First-principles data

Crystal; Symmetry; System; Functional; Result
Mg2SnSe4; I-42m; -; PBEsol; "lowest Γ-point phonon frequency excluding acoustic modes (imaginary reported as negative) 64.31 1/cm; mean clamped-ion dielectric constant 5.979; directionally averaged long-wavelength refractive index 2.445; birefringence (n_e − n_o) 0.060"
CaBi₂SnO₆; R3; uniaxial [11-20] strain of -0.5%; PBEsol; "lowest Γ-point phonon frequency excluding acoustic modes (imaginary reported as negative) 74.92 1/cm; mean clamped-ion dielectric constant 5.655; directionally averaged long-wavelength refractive index 2.378"
NH4At; Imm2; -; r²SCAN+D3(BJ); "lowest Γ-point phonon frequency excluding acoustic modes (imaginary reported as negative) -111.3 1/cm; mean clamped-ion dielectric constant 3.155; directionally averaged long-wavelength refractive index 1.776"
HfRh₂Ni; P4/mmm; -; HSE06; lowest Γ-point phonon frequency excluding acoustic modes (imaginary reported as negative) 138.2 1/cm
Si₂S₃O; C2; -; r²SCAN; lowest Γ-point phonon frequency excluding acoustic modes (imaginary reported as negative) 107.4 1/cm
Hf2ZrSe4Te2; P3m1; -; r²SCAN+rVV10; lowest Γ-point phonon frequency excluding acoustic modes (imaginary reported as negative) 17.49 1/cm
Sc₃InN₄; Pmmm; (010) in-plane biaxial strain of -1.2%; PBEsol; lowest Γ-point phonon frequency excluding acoustic modes (imaginary reported as negative) 136.8 1/cm
Pb₃Sn₃SeS₅; Cm; (100) in-plane biaxial strain of -0.75%; r²SCAN; lowest Γ-point phonon frequency excluding acoustic modes (imaginary reported as negative) 41.21 1/cm
Cd2Zn2Se3Te; Pm; +2.25% shear strain between [001] and [010]; Stillinger-Weber (force field); lowest Γ-point phonon frequency excluding acoustic modes (imaginary reported as negative) 70.50 1/cm
ZB indium phosphide; -; (110) in-plane biaxial strain of -1%; HSE06; lowest Γ-point phonon frequency excluding acoustic modes (imaginary reported as negative) 304.1 1/cm
ScGa; Cmcm; -; r²SCAN; "lowest Γ-point phonon frequency excluding acoustic modes (imaginary reported as negative) 109.4 1/cm; e-ph coupling constant 0.364; mean free path l_e of conduction electrons at 300 K 4.436 nm"
BaTiN2; I-42d; -; SevenNet-0+D3(BJ) (machine-learned potential); lowest Γ-point phonon frequency excluding acoustic modes (imaginary reported as negative) 87.15 1/cm
Mg6SeTe5; R3; +1% biaxial strain in the (10-10) plane; PET-OMat-S (machine-learned potential); lowest Γ-point phonon frequency excluding acoustic modes (imaginary reported as negative) 42.26 1/cm
HfPd₂Mg; P6₃/mmc; -; PET-MAD-S 1.6 (machine-learned potential); lowest Γ-point phonon frequency excluding acoustic modes (imaginary reported as negative) 68.88 1/cm
In₄SbAs₅; Imm2; using the In₄GaAs₅ cell parameters; r²SCAN; lowest Γ-point phonon frequency excluding acoustic modes (imaginary reported as negative) -33.50 1/cm
TiAuAl₂; P4/mmm; -; MACE-MPA-0 (machine-learned potential); lowest Γ-point phonon frequency excluding acoustic modes (imaginary reported as negative) 111.1 1/cm
L12 Au₃Cu; -; uniaxial ε_[111] = -4.5%, ε_⊥ = 0; PBEsol; lowest Γ-point phonon frequency excluding acoustic modes (imaginary reported as negative) 90.88 1/cm
CaHe₂TiF₆; Fm-3m; -; LDA; "lowest Γ-point phonon frequency excluding acoustic modes (imaginary reported as negative) 26.03 1/cm; mean clamped-ion dielectric constant 2.249; directionally averaged long-wavelength refractive index 1.500; birefringence (n_e − n_o) 0.000"
Mg₂CdHgZnTe₅; Cm; -; PBEsol; lowest Γ-point phonon frequency excluding acoustic modes (imaginary reported as negative) 25.54 1/cm
tetradymite-type Hf₂PTe₂; -; -; HSE06+D3(BJ); lowest Γ-point phonon frequency excluding acoustic modes (imaginary reported as negative) 75.40 1/cm
Pb₂HfZrO₆; R3; -; r²SCAN; "lowest Γ-point phonon frequency excluding acoustic modes (imaginary reported as negative) 86.50 1/cm; mean clamped-ion dielectric constant 4.432; directionally averaged long-wavelength refractive index 2.105"
NiCu₃Ag₂; P-3m1; uniaxial [0001] strain of -1%; HSE06; lowest Γ-point phonon frequency excluding acoustic modes (imaginary reported as negative) 46.65 1/cm
Sb₂SO₆; C2/c; -2.25% equibiaxial strain in (010), other strain components zero; PBEsol; "lowest Γ-point phonon frequency excluding acoustic modes (imaginary reported as negative) 61.77 1/cm; mean clamped-ion dielectric constant 5.052; directionally averaged long-wavelength refractive index 2.248"
ZrTi₂Mo; P4/mmm; -; PBEsol; lowest Γ-point phonon frequency excluding acoustic modes (imaginary reported as negative) 87.91 1/cm